DFT results

crystal  space group  method  ΔEf [eV atom⁻¹]
orthorhombic InTiF₆  Imma, orthorhombic  r2SCAN meta-GGA  -3.19
tetragonal KVS₂  I4̄2d, tetragonal  r2SCAN meta-GGA  -1.26